DFT results

LaLu3O6 (Pmn21) (-1% equibiaxial strain in (100)) was studied in r2SCAN+SOC, where its calculated E_g (direct) equals 2.903 eV.
In3AlSbAs3 (Pmm2) was studied in GW (G0W0@r2SCAN), where its calculated E_g (direct) equals 0.736 eV.
Within r2SCAN+D3(BJ), Mg3CdO4 (Pmmm) (+1.5% uniaxial strain along [100], other dimensions held) is found to have a calculated E_g (direct) of 3.495 eV.
Sr4SSe3 (Cmmm) (constrained to the Ba4SSe3 lattice) was studied in SCAN, where its calculated E_g (direct) equals 2.913 eV.
Pb2ZnSn3Se6 (C2/m) was studied in r2SCAN0, where its calculated E_g (direct) equals 1.511 eV.
KS (P63/mmc) was studied in optPBE-vdW, where its calculated E_g (direct) equals 1.571 eV.
rhombohedral Ca3SiO5 (R3m) (+0.5% uniaxial strain along [0001]) was studied in M06-2X, where its calculated E_g (direct) equals 7.082 eV.
Within LDA, ZrTiS4 (P-3m1) (-0.75% equibiaxial strain in (0001)) is found to have a calculated E_g (direct) of 0.374 eV.